Relaxed structures from a DFT study of a recoiling O atom in SiO2; α-quartz structure, bonded to 2 Si, 180-atom cell at 0 K, towards that neighbour, 3° from pointing at a bonded neighbour, 71° from the c axis, on a line that passes 0.1 Å from the Si atom 1.6 Å ahead

They can include metastable forms, forms that only their symmetry keeps from distorting, and reference structures, such as a clean host or a free molecule. Many lattices were held, and may come from another functional. Learned potentials proposed many of the starting structures, and made any amorphous part.

A supercell after a recoil (120 O and 60 Si atoms), relaxed in r2SCAN:
180
Lattice="2.4538 -12.7503 5.4025 12.269 4.2501 -5.4025 -4.9076 8.5002 10.8049" pbc="T T T"
O 12.293 2.424 -4.269
O 8.877 3.503 -3.259
O 10.776 5.155 -2.926
O 11.456 -1.079 -2.424
Si 9.62 4.381 -2.11
Si 7.216 -0.024 -1.758
Si 12.302 0.054 -1.67
O 6.322 1.263 -1.356
O 8.63 5.425 -1.356
O 8.994 -2.522 -1.228
O 11.26 1.159 -1.159
O 10.321 3.535 -0.94
O 3.387 -0.51 -0.681
O 5.702 3.732 -0.736
O 8.179 -0.245 -0.462
O 10.469 -4.327 -0.205
Si 6.258 2.338 -0.142
Si 11.042 2.362 -0.111
Si 8.698 6.457 -0.093
Si 11.151 -5.778 0.005
Si 3.789 -1.915 0.02
Si 8.793 -1.631 0.108
O 7.692 2.649 0.526
O 10.184 6.562 0.526
O 7.776 -5.81 0.629
O 12.638 -5.684 0.647
O 5.22 -1.697 0.734
O 10.201 -1.44 0.885
O 2.876 2.733 0.906
O 5.291 1.755 1.023
O 10.237 -6.558 1.093
O 2.666 -2.284 1.111
O 7.753 -2.304 1.145
O 10.113 1.873 1.115
O 7.725 5.97 1.104
O 12.581 -2.488 1.323
Si 8.643 2.116 1.725
Si 8.774 -6.399 1.762
Si 13.626 -6.203 1.814
Si 6.308 -2.139 1.846
Si 6.327 6.367 1.811
Si 3.971 2.021 1.898
Si 1.344 -2.163 2.01
Si 11.108 -2.244 1.967
O 8.303 -7.868 2.252
O 8.064 0.748 2.344
O 10.497 -3.659 2.425
O 5.936 -3.596 2.445
O 3.388 0.63 2.458
O 5.725 5.027 2.465
O 8.476 9.191 2.49
O 1.135 -3.594 2.725
O 6.29 -9.47 2.832
O 8.7 3.193 2.935
O 6.511 7.511 2.937
O 3.947 -5.225 2.956
O 6.341 -1.045 3.05
O 8.758 -5.435 3.064
O 1.509 -1.019 3.141
O 4.224 3 3.146
O 11.205 -1.41 3.346
Si 7.324 -8.387 3.428
Si 4.932 -4.115 3.601
Si 7.347 0.089 3.635
Si 9.716 4.246 3.613
Si 7.47 8.627 3.617
Si 9.664 -4.246 3.683
Si 2.515 0.102 3.729
Si 5.046 4.273 3.71
Si 2.462 -8.254 3.762
O 6.483 -7.14 4.022
O 4.036 -2.903 4.134
O 8.853 5.471 4.214
O 6.691 9.891 4.232
O 4.113 -11.31 4.286
O 1.357 -7.256 4.333
O 1.626 1.312 4.333
O 8.723 -3.155 4.396
O 3.939 5.214 4.427
O 6.519 1.179 4.5
O 8.489 -0.557 4.562
O 6.228 3.783 4.705
O 5.757 -4.759 4.83
O 10.705 -4.835 4.778
O 8.289 7.948 4.847
O 3.49 -0.481 4.884
O 0.861 3.754 4.882
O 0.829 -4.782 5.014
O 3.506 -8.636 5.143
O 3.412 7.741 5.222
Si 6.384 -6.159 5.298
Si 8.755 -1.896 5.434
Si 8.857 6.552 5.411
Si 3.965 -10.31 5.533
Si 3.83 -1.983 5.453
Si 1.41 2.376 5.536
Si 6.499 2.417 5.548
Si 1.29 -6.195 5.574
Si 3.871 6.25 5.657
Si 6.121 10.388 5.66
O 0.176 -1.371 5.9
O 2.834 -6.187 6.1
O 7.765 -5.878 6.056
O 10.236 -1.747 6.078
O 2.49 -2.538 6.174
O 5.377 6.375 6.227
O 0.501 6.891 6.216
Si 3.711 8.947 6.232
O 5.366 -6.933 6.322
O 2.779 2.673 6.305
Si 3.854 -7.37 6.448
O 5.062 -2.055 6.443
O 7.892 2.508 6.384
O 5.322 9.138 6.373
O 2.797 -10.743 6.521
O 7.639 -2.071 6.547
O 0.353 1.821 6.617
O 5.297 2.305 6.59
O 7.956 5.997 6.635
O 2.824 5.78 6.793
Si 1.346 -1.731 6.952
Si -1.138 1.962 7.195
Si 6.52 6.195 7.338
Si 3.931 2.446 7.404
Si 1.366 6.179 7.381
Si 6.31 -1.772 7.481
Si 8.927 2.034 7.543
O 1.884 -0.419 7.689
O 6.147 -0.109 7.66
O 3.195 8.72 7.732
O 0.361 -3.844 7.801
O 0.682 4.8 7.846
O 3.567 -8.043 7.854
O -1.55 0.549 7.87
O 6.167 4.882 8.189
O 0.83 -2.541 8.277
O 3.764 1.155 8.328
O -1.22 3.107 8.347
O 1.425 -9.351 8.395
O 8.401 0.782 8.423
O 3.887 3.672 8.455
O 9.142 3.154 8.708
O 1.414 7.168 8.685
O 6.426 -2.432 8.879
Si 6.823 0.665 8.876
Si 2.693 0.151 8.962
Si -0.228 4.195 9.029
Si 2.498 -8.344 9.064
Si -0.276 -4.345 9.238
Si 4.918 4.652 9.191
O 6.311 2.177 9.264
O 1.735 -7.034 9.589
O 3.525 -3.668 9.674
O -1.277 -3.238 9.837
O 3.538 -0.9 9.832
O -1.074 5.371 9.751
O 1.61 0.965 9.86
O 0.759 3.497 10.102
O -1.724 -0.678 10.234
O 0.852 -4.674 10.339
O 6.549 0.087 10.368
Si 3.714 -2.393 10.479
Si 1.437 2.235 10.836
Si 1.543 -6.035 10.866
Si -1.113 -2.023 10.889
O 5.438 -2.33 11.217
O 0.424 -1.754 11.296
Si 6.682 -1.14 11.362
O -1.922 2.516 11.409
O 0.497 -6.656 11.948
O 2.949 -2.271 11.942
O 0.495 1.774 12.073
O -1.915 -2.455 12.241
Si 1.457 -2.13 12.492
Si -0.957 -6.395 12.612
Si -0.964 2.115 12.645
O 0.98 -3.495 13.223
O -1.489 0.786 13.42
O -0.931 -5.194 13.726
Si 0.029 -4.071 14.379
